CsCrP2S7 (C2), As substituting for S (site 1 of 4), 1 in 28 | PBEsol+U (remark: doubtful: the run may have ended in a false, metastable or unconverged electronic or spin state) | net spin moment of the cell: 13 μB
chalcostibite copper antimony disulfide (Pnma), Ti substitutional on Cu, 12.5% Ti | r²SCAN (remark: doubtful: the moment doesn't fit the electron count, so bands are partly filled on this k-mesh) | net spin moment of the cell: 0.778 μB | largest spin moment on one atom: 0.609 μB
MnCN2 (R-3m), As substituting for N, 1 in 16 | r²SCAN | net spin moment of the cell: 0.000 μB | largest spin moment on one atom: 4.393 μB
sodium triniobate (Pmmn), Cl substitutional on O (site 4 of 5), 1 in 32 | HISS (remark: doubtful) | net spin moment of the cell: 0.000 μB | largest spin moment on one atom: 0.066 μB
wolframite-type scandium tantalate (P2/c), Hf substitutional on Sc, 1 in 4 | GGA-PBEsol (remark: doubtful: the moment doesn't fit the electron count, so bands are partly filled on this k-mesh) | net spin moment of the cell: 0.608 μB | largest spin moment on one atom: 0.062 μB
germanium dioxide (Pnma), In substitutional on Ge, 1 in 8 | r²SCAN | net spin moment of the cell: 1 μB | largest spin moment on one atom: 0.273 μB
tungsten tetrachloride (C2/m), neutral vacancy on the W sublattice, 40-atom cell | MS-B86bl (remark: doubtful) | net spin moment of the cell: 0.323 μB | largest spin moment on one atom: 0.081 μB
Li6NCl3 (P-3m1), neutral Cl antisite on the N site, 40-atom cell | r²SCAN (remark: doubtful: the moment doesn't fit the electron count, so bands are partly filled on this k-mesh) | net spin moment of the cell: 1.666 μB | largest spin moment on one atom: 0.017 μB
In7P4As3 (Cm), neutral vacancy on the In sublattice (site 1 of 7), 42-atom cell | LDA (remark: doubtful) | net spin moment of the cell: 0.137 μB | largest spin moment on one atom: 0.014 μB
RbNa2TaSe4 (I-42m), Br substitutional on Se, 1 in 16 | MVS (remark: doubtful) | net spin moment of the cell: 1 μB
LiMgCl2Br (P21/m), neutral Li vacancy, 30-atom cell | SCAN+rVV10 | net spin moment of the cell: 0.999 μB | largest spin moment on one atom: 0.221 μB
barium nickelate (P6_3mc), Ag substitutional on Ni, 1 in 6 | r2SCAN0 (remark: doubtful) | net spin moment of the cell: 1 μB | largest spin moment on one atom: 0.416 μB